Computed values

Compound	Symmetry	Case	Method	Result
Mo1 N2 Ti1	P-6m2	on the lattice of ZrTiN2	r2SCAN meta-GGA	mean nearest-neighbour (NN) spacing 2.209 Å; mean distance between the molybdenum site and the 6 closest atoms 2.204 Å
O3 Tl4	-	ultrathin sheet, -1% biaxial strain in its plane	DFT (PBEsol)	mean nearest-neighbour (NN) spacing 2.357 Å; distance between the outermost atomic planes 7.522 Å; minimum first-shell coordination distance d_min of O 2.247 Å; largest O–ligand distance in the first coordination shell 2.789 Å